the Au(111) (Fm-3m)/Pr2O2S(0001) (P-3m1) interface was studied in r²SCAN+rVV10 with HSE06 band edges (remark: this method failed a lab check: a barrier's change between two metals on one substrate; 4f levels left out), where its n-type Schottky barrier equals 2.20 eV and its p-type Schottky barrier equals 1.68 eV.
Within r²SCAN+rVV10 with HSE06 band edges, the TiO(201) (C2/m)/CdS(110) (F-43m) interface (remark: this method failed a lab check: a barrier's change between two metals on one substrate) is found to have an n-type Schottky barrier of 0.0965 eV and a p-type Schottky barrier of 2.01 eV.